{"compound": "EuHg3", "system": "(0001)-oriented film, ≈8 Å thick, Eu → Y substitution at the outermost Eu sites", "method": "HSE", "computed VBM–CBM gap [eV]": 0.00}
{"compound": "hexagonal MnFeSi", "space_group": "P-62m", "system": "(10-10) surface, film 10.9 angstroms in thickness", "method": "HSEsol", "computed VBM–CBM gap [eV]": 0.00}
{"compound": "ZrPt2Si2", "space_group": "P4/nmm", "system": "(100) surface, 5.8 Å film", "method": "HSE", "computed VBM–CBM gap [eV]": 0.00}
{"compound": "tetragonal RhAuIn4", "space_group": "P4/mmm", "system": "(101) surface, film 3.7 angstroms in thickness", "method": "r²SCAN", "computed VBM–CBM gap [eV]": 0.00}
{"compound": "Fe4CoGa2", "space_group": "R-3m", "method": "HSE", "computed VBM–CBM gap [eV]": 0.00}
{"compound": "Nb3SBr7", "space_group": "P3m1", "system": "sheet, 1 layer", "method": "rVV10", "computed VBM–CBM gap [eV]": 0.79}
{"compound": "beta-diniobium carbide", "system": "(11-20) surface, film 10.8 angstroms in thickness", "measured": "bulk NbC0.5 (alloy, orthorhombic): band gap 0 eV (a metal, no gap)", "method": "GGA-PBEsol", "computed VBM–CBM gap [eV]": 0.00}
{"compound": "CaNi2Ga2", "system": "(100)-oriented film, ≈8 Å thick, Ca → Sr substitution at the outermost Ca sites", "method": "vdW-DF3-opt2", "computed VBM–CBM gap [eV]": 0.00}
{"compound": "tetragonal Y4NbN5", "space_group": "I4", "method": "r²SCAN", "computed VBM–CBM gap [eV]": 0.00}
{"compound": "orthorhombic Pb2CdS3", "space_group": "Cmcm", "system": "(001) surface, film 8.7 angstroms in thickness", "method": "HSE12", "computed VBM–CBM gap [eV]": 2.03}
{"compound": "monoclinic Au7In2Ga2", "space_group": "C2/m", "method": "HSE12", "computed VBM–CBM gap [eV]": 0.00}
{"compound": "Ag3Sn", "space_group": "I4/mmm", "system": "(100) surface, 6.3 Å film", "measured": "bulk Ag3Sn (Pmmn): band gap 0 eV (a metal, no gap)", "method": "GGA-PBEsol", "computed VBM–CBM gap [eV]": 0.00}
{"compound": "pyroxene-type iron metagermanate", "system": "(110) surface, film 13.0 angstroms in thickness", "method": "HSE", "remark": "doubtful", "computed VBM–CBM gap [eV]": 1.48}
{"compound": "monoclinic InGaAsSb", "space_group": "Cm", "system": "(010) surface, film 6.5 angstroms in thickness", "method": "GGA-PBEsol", "computed VBM–CBM gap [eV]": 0.16}
{"compound": "orthorhombic K2AuAgO4", "space_group": "Amm2", "system": "(010) surface, film 10.7 angstroms in thickness", "method": "GGA-PBEsol", "computed VBM–CBM gap [eV]": 0.15}
{"compound": "hexagonal Fe3Al (triiron aluminide)", "space_group": "P63/mmc", "system": "(10-10) surface, film 8.8 angstroms in thickness", "measured": "bulk Fe3Al (Fm-3m): band gap 0 eV (metallic, no gap)", "method": "HSE", "computed VBM–CBM gap [eV]": 0.00}
{"compound": "Zn5STe4", "space_group": "Imm2", "method": "HSE", "computed VBM–CBM gap [eV]": 1.87}
{"compound": "orthorhombic Rb2CdO2", "space_group": "Pbcn", "system": "(001) surface, film 9.4 angstroms in thickness", "method": "GGA-PBEsol", "computed VBM–CBM gap [eV]": 1.32}
{"compound": "monoclinic WMo2STe5", "space_group": "Cm", "method": "HSE12", "computed VBM–CBM gap [eV]": 1.40}
{"compound": "orthorhombic BSe (boron monoselenide)", "space_group": "Fmm2", "system": "freestanding sheet, 1 ML", "method": "HSE06+D3", "computed VBM–CBM gap [eV]": 3.54}
{"compound": "tetragonal perovskite SrNbO3", "space_group": "I4/mcm", "system": "(100) surface, film 11.3 angstroms in thickness", "method": "HSE", "computed VBM–CBM gap [eV]": 0.00}
{"compound": "triclinic RbCl3", "space_group": "P-1", "system": "(100) surface, film 11.0 angstroms in thickness", "method": "GGA-PBEsol", "computed VBM–CBM gap [eV]": 2.28}
{"compound": "monoclinic Ti2Nb2CN3", "space_group": "C2/m", "method": "HSE", "computed VBM–CBM gap [eV]": 0.00}
{"compound": "Mg3BN3", "space_group": "P4/mmm", "system": "(110) surface, 6.5 Å film", "method": "r²SCAN", "computed VBM–CBM gap [eV]": 0.99}